Simulation summary

PBEsol gives Ga3PdPt2LaCa2 (space group Amm2) a calculated bandgap of 0.00 eV. HSE06 predicts that VB4 (space group Immm) (on the lattice of NbB4) has a calculated bandgap of 0.00 eV. TM predicts that Zn6N (space group P-31m) (using the Cr6N cell parameters) has a calculated bandgap of 0.00 eV. mBEEF predicts that Al3Sb2As (space group Cmcm) (+2.4% axial strain along [001] at fixed cross-section) has a calculated bandgap of 0.00 eV. HSEsol gives Hf3Ru2Ni (space group I4/mmm) (I4/mmm order with 56% unlike pairs) a calculated bandgap of 0.00 eV. HSE06 gives Y2MgSe4 (space group I-4) a calculated bandgap of 3.31 eV. rev-vdW-DF2 predicts that MoSe2 (space group C2/m) has a calculated bandgap of 0.00 eV. Experimentally, MoSe2 (P63/mmc) has a band gap of 1.09 eV (indirect, bulk). PBEsol predicts that NbHfSrNaO6 (space group F-43m) has a calculated bandgap of 2.49 eV.